According to MACE-MPA-0 (machine-learned potential), ScTiP2 [#166] has a cell volume per atom of 16.7 Å^3/atom.